MACE-MPA-0 (machine-learned potential) gives Mn$_{3}$CoIr$_{2}$Ge$_{6}$ [Cmmm] (remark: doubtful: the cell and its end members may not have kept one structure) a formation energy referenced to the P6/mmm phases of MnCoGe$_{2}$ and MnIrGe$_{2}$ of -22.05 meV per atom.
DFT-LDA gives Mn3Co2IrGe6 [Cmmm] (remark: doubtful: it includes the strain energy of another functional's geometry) a formation energy referenced to the P6/mmm phases of MnCoGe$_{2}$ and MnIrGe$_{2}$ of -15.09 meV per atom.